We ran SevenNet-l3i5 (machine-learned potential) on Cu5RhPt4 (C2/m) and found that its shear modulus (Hill average) is 51.81 GPa, its Young's modulus (Hill average) is 141.7 GPa, its Poisson's ratio (Hill average) is 0.368, its longitudinal speed of sound in a polycrystal is 4.120 km/s, its transverse speed of sound in a polycrystal is 1.885 km/s and its elastic Debye temperature is 264.5 K.

When BS (Fmm2) (on the lattice of BSe) is calculated with rev-vdW-DF2, the shear modulus (Hill average) is 27.02 GPa, the Young's modulus (Hill average) is 56.65 GPa and the Poisson's ratio (Hill average) is 0.048.

When PbSn3Ru2 (Fmm2) is calculated with PET-OMat-S (machine-learned potential), the shear modulus (Hill average) is 52.98 GPa, the Young's modulus (Hill average) is 136.6 GPa, the Poisson's ratio (Hill average) is 0.289, the longitudinal speed of sound in a polycrystal is 4.169 km/s, the transverse speed of sound in a polycrystal is 2.272 km/s and the elastic Debye temperature is 275.0 K.

When Nb3TaN4 (P21/m) is calculated with SevenNet-l3i5 (machine-learned potential), the shear modulus (Hill average) is 97.92 GPa, the Young's modulus (Hill average) is 263.1 GPa, the Poisson's ratio (Hill average) is 0.343, the longitudinal speed of sound in a polycrystal is 6.527 km/s, the transverse speed of sound in a polycrystal is 3.189 km/s and the elastic Debye temperature is 477.8 K.